Calculated properties

| Crystal | Space group | Case | Theory | Remark | Surface energy [J/m²] |
|---|---|---|---|---|---|
| GaPb2Sb | No. 122 | (100)-oriented surface | PBEsol | perhaps lowered by a distortion | 0.35 |
| KLaO2 | No. 166 | (0001)-oriented surface | r²SCAN | - | 0.62 |
| N4SrZr3 | No. 221 | (110)-oriented surface | r2SCAN+rVV10 | - | 1.14 |
| TlBi16Mg7O48 | Fmmm | (100) surface | PBEsol | - | 0.89 |
| MnO3Zr | No. 148 | (10-17)-oriented surface | r²SCAN | - | 0.85 |
| HgIn2Te4 | I-42m | (001) surface | r2SCAN+rVV10 | - | 0.30 |
| Cs3F7Ir | No. 127 | (310)-oriented surface | r²SCAN | - | 0.22 |
| GaKSb4 | No. 62 | (103)-oriented surface | r2SCAN+rVV10 | - | 0.58 |
| Ta8Ru | I4/mmm | (211) surface | r2SCAN+rVV10 | - | 3.29 |
| As3NaNi4 | No. 123 | (101)-oriented surface, no spin | r²SCAN | - | 0.71 |
| Ga12NiPr2 | No. 125 | (110)-oriented surface, no spin | r²SCAN | - | 0.94 |
| LaO6SbSr2 | No. 14 | (010)-oriented surface | r²SCAN | - | 1.09 |
| C14 HoOs2 | - | (21-30)-oriented surface | r²SCAN | - | 2.42 |
| SSe2Zn3 | No. 9 | (13-3)-oriented surface | r2SCAN+rVV10 | - | 0.60 |
| bowieite (rhodium(III) sulfide) | - | (100)-oriented surface | r²SCAN | - | 0.83 |
| CeGa3Pd2 | No. 191 | (11-20)-oriented surface | r²SCAN | - | 1.21 |
| CrFe4 | No. 69 | (100)-oriented surface | r²SCAN | - | 2.28 |
| BaO6SnSrZr | No. 216 | (100)-oriented surface | r2SCAN+rVV10 | - | 1.39 |
| PdZr | No. 63 | (001)-oriented surface | r²SCAN | - | 1.84 |
| Ge2Ni3Ru | No. 26 | (010)-oriented surface, no spin | r²SCAN | - | 1.81 |
| Ag15Ga16S8Se24Tl | No. 1 | (010)-oriented surface | r²SCAN | - | 0.48 |
| AuHf2 | No. 139 | (105)-oriented surface | r²SCAN | - | 1.89 |
| N4O2Zr9 | No. 165 | (11-20)-oriented surface | PBEsol | - | 2.46 |
| sulphur dioxide | No. 41 | (011)-oriented surface | r2SCAN+rVV10 | may be polar | 0.31 |
| triclinic potassium gadolinium molybdate | - | (01-2)-oriented surface | r²SCAN | - | 0.43 |
| Cu2In2MgS5 | No. 8 | (20-1)-oriented surface | r²SCAN | - | 0.60 |
| ordered LaGa0.125Al0.875O3 | No. 221 | (210)-oriented surface | r²SCAN | may be polar | 2.05 |
| AgGaHg2Te4 | No. 121 | (001)-oriented surface | r2SCAN+rVV10 | - | 0.25 |
| C4Nb3Zr | No. 166 | (01-18)-oriented surface | PBEsol | - | 1.73 |
| BaO4Si3 | No. 190 | (11-22)-oriented surface | r²SCAN | perhaps lowered by a distortion | 0.07 |
| Na2PtH2F8 | C2/m | (100) surface | r²SCAN | - | 0.22 |
| YMn2GeC | Cmcm | (110) surface | r²SCAN | - | 1.90 |